Simulation summary

When Pd_2 cluster on the hydroxylated (-111) surface of monoclinic HfO2 with 2.3 nm⁻² terminal OH and 2.3 nm⁻² bridging OH (lowest flat-lying form) is calculated with r2SCAN+rVV10, the shortest Pd-Pd distance in the cluster is 2.88 Å, the shortest bond length to surface O is 2.14 Å, the cluster net charge from Bader analysis is 0.05 e, the m_s of the cluster (Hirshfeld, net) is 0.0 Bohr magnetons and the energy to detach the cluster from the support with its shape held frozen (positive if bound) is 4.03 eV.